At the HSE06 level, the B-C pair (B_Al–C_N) in wurtzite AlN [P6_3mc] (charge 0, spin 1/2, about C1 symmetry, nucleus: Al with 3 N at 1.87 to 1.91 Å and 1 C at 2.02 Å, 2.02 Å from the atom with the most spin) (remark: the isotropic part lacks core polarization) shows an isotropic component of the aluminum-27 hyperfine interaction of 1.47 MHz and a ²⁷Al anisotropic hyperfine constant b (A∥ = a + 2b) of 6.43 MHz.